DFT results

formula & space group & case & functional & remark & isotropic ²⁹Si hyperfine coupling a [MHz] & axial ²⁹Si hyperfine coupling b (A∥ = a + 2b) [MHz] \\
\hline
4H-carborundum & P6$_{3}$mc, hexagonal & (F$_\text{i}$ + Sc$_\text{Si}$) complex, 4H polytype, charge -1, spin 1/2, on the quasi-cubic site of Si, about C1 symmetry, nucleus: Si with 4 C at 1.81 to 1.88 Å, 1.81 Å from the atom with the most spin & DD-PBE0 on HSE06 geometries & this charge is never the stable one; the isotropic part lacks core polarization & 26.6 & -1.87 \\